Compound, Space group, Functional, Remark, Result
In3P2SBr, #31, r2SCAN+rVV10, -, "holes' distance to the next band at their edge 0.19 eV; electrons' least distance to the next band, among the states near their edge 0.75 eV; holes' least distance to the next band, among the states near their edge 0.10 eV; mean electron mass within the layers 0.16 mₑ"
CsCrTe2, #166, r²SCAN, -, "holes' distance to the next band at their edge 0.00 eV; electrons' least distance to the next band, among the states near their edge 0.55 eV; holes' least distance to the next band, among the states near their edge 0.00 eV"
YSc2Se3Cl3, #13, r2SCAN+rVV10, -, "holes' distance to the next band at their edge 0.42 eV; electrons' least distance to the next band, among the states near their edge 0.00 eV; holes' least distance to the next band, among the states near their edge 0.33 eV; distance from the electrons' edge to the other spin's 0.00 eV; distance from the holes' edge to the other spin's 0.00 eV; mean hole mass within the layers 0.43 mₑ"
In4Te4SeS, #156, r2SCAN+rVV10, -, "holes' distance to the next band at their edge 0.00 eV; electrons' least distance to the next band, among the states near their edge 0.02 eV; holes' least distance to the next band, among the states near their edge 0.00 eV; distance from the electrons' edge to the other spin's 0.00 eV; distance from the holes' edge to the other spin's 0.00 eV"
In2S3, #164, r²SCAN, -, "holes' distance to the next band at their edge 0.64 eV; electrons' least distance to the next band, among the states near their edge 0.71 eV; holes' least distance to the next band, among the states near their edge 0.06 eV; mean hole mass within the layers in r2SCAN 1.73 mₑ"
Ga2AsSeI, Pmn21, r²SCAN, -, "holes' distance to the next band at their edge 0.46 eV; electrons' least distance to the next band, among the states near their edge 0.58 eV; holes' least distance to the next band, among the states near their edge 0.39 eV; mean electron mass within the layers in r2SCAN 0.16 mₑ"
Ga3Ge4P3, #44, r²SCAN, -, "holes' distance to the next band at their edge 0.21 eV; electrons' least distance to the next band, among the states near their edge 0.11 eV; holes' least distance to the next band, among the states near their edge 0.16 eV; distance from the electrons' edge to the other spin's 0.00 eV; distance from the holes' edge to the other spin's 0.00 eV; mean mass of the heavier carrier 0.23 mₑ"
SrZrN2, #129, r²SCAN, -, "holes' distance to the next band at their edge 0.00 eV; electrons' least distance to the next band, among the states near their edge 0.89 eV; holes' least distance to the next band, among the states near their edge 0.00 eV; distance from the electrons' edge to the other spin's 0.00 eV; distance from the holes' edge to the other spin's 0.00 eV"
Ca3SnS4, #221, r2SCAN+rVV10, or more, "holes' distance to the next band at their edge 3.00 eV; holes' least distance to the next band, among the states near their edge 3.00 eV"
Li3BiS3, #31, r2SCAN+rVV10, -, "holes' distance to the next band at their edge 0.11 eV; electrons' least distance to the next band, among the states near their edge 0.00 eV; holes' least distance to the next band, among the states near their edge 0.00 eV; mean electron mass within the layers 0.21 mₑ"
HgSn2S5, #11, r2SCAN+rVV10, -, "holes' distance to the next band at their edge 0.47 eV; electrons' least distance to the next band, among the states near their edge 0.30 eV; holes' least distance to the next band, among the states near their edge 0.27 eV; electron mass in the lightest direction within the layers 0.56 mₑ; ratio of the heaviest to the lightest electron mass within the layers 1.5"
CaMnAsH, #166, r²SCAN, -, "holes' distance to the next band at their edge 0.00 eV; electrons' least distance to the next band, among the states near their edge 0.25 eV; holes' least distance to the next band, among the states near their edge 0.00 eV"
InSn2Br5, #140, r2SCAN+rVV10, -, "holes' distance to the next band at their edge 0.17 eV; electrons' least distance to the next band, among the states near their edge 0.43 eV; holes' least distance to the next band, among the states near their edge 0.08 eV"
CuAlGeSiAs4, #82, r²SCAN, -, "holes' distance to the next band at their edge 0.13 eV; electrons' least distance to the next band, among the states near their edge 0.87 eV; holes' least distance to the next band, among the states near their edge 0.07 eV; mean mass of the heavier carrier 0.34 mₑ"
Ba2Mn2SbAsF2, #99, r²SCAN, -, "holes' distance to the next band at their edge 0.00 eV; electrons' least distance to the next band, among the states near their edge 0.00 eV; holes' least distance to the next band, among the states near their edge 0.00 eV"
Y2MoO6, #142, "a calculation of effective masses (r2SCAN on HSE06's structure, without spin-orbit coupling)", -, "holes' distance to the next band at their edge 0.00 eV; electrons' least distance to the next band, among the states near their edge 0.00 eV; holes' least distance to the next band, among the states near their edge 0.00 eV; distance from the electrons' edge to the other spin's 0.00 eV; distance from the holes' edge to the other spin's 0.00 eV"
NaCuZrS3, #63, r²SCAN, -, "holes' distance to the next band at their edge 0.27 eV; electrons' least distance to the next band, among the states near their edge 0.00 eV; holes' least distance to the next band, among the states near their edge 0.21 eV; mean mass of the heavier carrier 0.82 mₑ"
GaSbSe, #156, r2SCAN+rVV10, -, "holes' distance to the next band at their edge 0.00 eV; electrons' least distance to the next band, among the states near their edge 0.96 eV; holes' least distance to the next band, among the states near their edge 0.00 eV; mean mass of the heavier carrier 0.34 mₑ; contrast between the electrons' and the holes' directions 10.7"
Sr3PbS4, P4/mmm, r²SCAN, -, "holes' distance to the next band at their edge 1.33 eV; electrons' least distance to the next band, among the states near their edge 1.07 eV; holes' least distance to the next band, among the states near their edge 1.24 eV; distance from the electrons' edge to the other spin's 0.00 eV; distance from the holes' edge to the other spin's 0.00 eV; mean mass of the heavier carrier 0.28 mₑ"
Mg2GaTe2I3, P3m1, r2SCAN+rVV10, -, "holes' distance to the next band at their edge 0.00 eV; electrons' least distance to the next band, among the states near their edge 2.20 eV; holes' least distance to the next band, among the states near their edge 0.00 eV; mean electron mass within the layers 0.14 mₑ"
MgMoTe2Br2, #156, r²SCAN, -, "holes' distance to the next band at their edge 1.69 eV; electrons' least distance to the next band, among the states near their edge 1.02 eV; holes' least distance to the next band, among the states near their edge 0.85 eV; mean hole mass within the layers in r2SCAN 0.71 mₑ"
Ca2BiO2Br3, Cmcm, PBE+D3, -, "holes' distance to the next band at their edge 0.52 eV; holes' least distance to the next band, among the states near their edge 0.13 eV; ratio of the heavier carrier's mean mass to the lighter one's 3.66; mean mass of the heavier carrier 2.39 mₑ"
α-ZrI2, #11, r²SCAN, -, "holes' distance to the next band at their edge 0.46 eV; electrons' least distance to the next band, among the states near their edge 0.04 eV; holes' least distance to the next band, among the states near their edge 0.23 eV; mean mass of the heavier carrier in r2SCAN 1.03 mₑ; contrast between the electrons' and the holes' directions in r2SCAN 11.8"
LiLa4AgO8, Cmmm, r²SCAN, -, "holes' distance to the next band at their edge 0.02 eV; electrons' least distance to the next band, among the states near their edge 3.62 eV; holes' least distance to the next band, among the states near their edge 0.00 eV; distance from the electrons' edge to the other spin's 0.00 eV; distance from the holes' edge to the other spin's 0.00 eV"